DFT results

Calculations on an O atom (bonded to 1 In and 2 Zn; 2.91 Å from the defect) at interstitial H (charge -1; as H on metal; nearest metals Ga at 1.7 Å, Zn at 1.7 Å, Zn at 3.4 Å, In at 3.6 Å and Zn at 3.6 Å) in amorphous InGaZnO4 of low density (4.75 g/cm³) with HSE06 on r2SCAN geometries (remark: such values missed their lab check; a learned potential made the glass; usually not the lowest form at this charge) yield an oxygen-17 quadrupolar coupling C_Q of 5.27 MHz.
Calculations on a Ge–N defect pair (GeSi–NSi) in diamond cubic Si (charge -1, atom: Ge with 3 Si at 2.38 to 2.39 Å and 1 N at 3.02 Å, part of the defect) with r2SCAN ΔSCF (remark: such values missed their lab check; one k-point can split like atoms by about 0.3 eV) yield a Ge 2p XPS chemical shift vs. Ge on the Si site (q = 0) of -1.26 eV, a Ge 2p initial-state CLS vs. Ge_Si (q = 0) of -1.07 eV and a final-state contribution to the Ge 2p core-level shift relative to Ge on the Si site in charge state 0 of -0.19 eV.
With HSE06-D3//r2SCAN+rVV10, we obtain for WF6 adsorbed on bare monoclinic HfO2(-111) (coverage 0.76 per nm², intact) (remark: not checked against measurements; at best metastable, as a reacted form is lower in r2SCAN+rVV10) a ΔE_ads (negative means binding) of -2.67 eV.
With r2SCAN+rVV10 with HSE06 band edges, we obtain for Y incorporated on the B sublattice (YB) in h-BN (P63/mmc) (remark: may be too deep; less sure for a partly filled d or f shell; the host's gap may be too narrow) an acceptor level (0/-) above E_v of 5.03 eV and an acceptor level (0/-) below E_c of 0.49 eV.